Calculated properties

Formula, Symmetry, System, Theory, Remark, Result
orthorhombic CaF2, "Pnma, no. 62", "Rh substitutional on Ca (Rh_{Ca}), site fraction 1/8", LDA, -, total spin magnetic moment of the cell 3 μB; largest on-site spin moment 2.389 μB
orthorhombic CaNiGa4(001), "Pmma, no. 51", 6.8 Å slab, PBEsol, doubtful, density of electronic states g(E) within roughly 0.2 eV on either side of the Fermi level 0.661 states/eV per atom
YCuO3, Pbcm, "N substituting for O (next to 2 Cu), 1 in 24", HSE06, -, calculated maximum bandgap in the neighbourhood of the Fermi energy 2.159 eV; calculated HOMO-LUMO energy gap ΔE_HL 2.159 eV; total spin magnetic moment of the cell 1 μB; largest on-site spin moment 0.788 μB
triclinic Mg2Cd4Se5Te, "P1, no. 1", "As substitutional on Se (As_{Se}) (site 5 of 5), site fraction 1/20", HSE06, -, ΔE_sub 2.72 eV
rhombohedral CoAg2Cu(11-20), "R3m, no. 160", 8.1 Å slab, HSE06, -, WF 4.01 eV
cubic CuAlGe, "F-43m, no. 216", -, HSE06, doubtful: it includes the strain energy of another functional's geometry, formation enthalpy -0.05 eV per atom
hexagonal NaBrF2, "P63/mmc, no. 194", "Cl substitutional on Br (Cl_{Br}), site fraction 1/8", MACE-MPA-0 (machine-learned potential), -, ΔE_sub 0.34 eV
D022 TiAl3, "I4/mmm, no. 139", "Zr substitutional on Al (Zr_{Al}) (site 1 of 2), site fraction 1/27", OFR2, doubtful: it includes the strain energy of another functional's geometry, ΔE_sub 0.42 eV